{"formula": "(100) crystal plane of beta-phase ZrF4, as a surface", "case": "reaction Zr(NH2)2* + 2 F* → Zr vacancy + ZrF2(NH2)2(g) at a top Zr atom (originally bonded to 6 F), 1.54 nm² cell", "xc": "HSE06-D3(BJ)//r2SCAN+rVV10", "remark": "not checked against measurements; a state may be metastable", "etch product desorption energy [eV]": 3.89}
{"formula": "adsorbed H2S on bare Ni(111)", "case": "coverage 1.20 per nm², reacted: split into S (on Ni) and 2 × H (on Ni), 2 S-H bonds opened", "xc": "r2SCAN+rVV10", "remark": "this method missed its lab check; other products may be lower", "energy of reactive adsorption from the gas phase, negative for exothermic adsorption [eV]": -3.16}
{"formula": "cubic diamond (C)", "case": "point defect v_C, net spin 1 μB at charge +1 and 0 μB at charge 0", "xc": "DD-r2SCAN", "remark": "the spin is unsure; may be a broken-symmetry spin state; such values missed their lab check", "photon energy of vertical emission on electron capture at charge +1, if radiative [eV]": 4.80, "vertical absorption energy for exciting an electron from the defect at charge 0 to the conduction band [eV]": 5.02, "photon energy of vertical emission on hole capture at charge 0, if radiative [eV]": 0.57, "vertical absorption energy for exciting a valence band electron to the defect at charge +1 [eV]": 0.79}
{"formula": "Lu-doped layered hexagonal AlN (8.33% of cation sites, layers held flat)", "case": "stress-free, one quasi-random Al44Lu4N48 cell", "xc": "DFT (PBEsol)", "remark": "not checked against measurements", "energy relative to the wurtzite phase [meV per formula unit]": 164.6}